First-principles data

1. InGa7P8 (space group Amm2), neutral Ga vacancy (site 3 of 4), 32-atom cell: rSCAN computed largest gap near E_F 1.550 eV, computed E_LUMO − E_HOMO 0.000 eV
2. Au2GaTe3 (space group Cc), I substituting for Te (site 3 of 3), 1 in 18: mBEEF density of states N(E) averaged over approximately E_F ± 0.4 eV 0.358 states/eV per atom
3. Pb₂Sn₂SSe₃ (space group P4mm), substitutional bismuth on the selenium site (Bi(Se)) (site 2 of 3), 1 out of 12: LC-ωPBE (remark: doubtful) computed E_LUMO − E_HOMO 0.000 eV, net magnetic moment of the simulation cell (spin only) 0.000 Bohr magnetons, largest local spin magnetic moment μ_spin 0.000 Bohr magnetons
4. Hg₃SSe₂ (space group Cc), (0 1 0) facet, thickness t = 19.3 Å: DFT-PBEsol specific surface energy 0.23 J/m²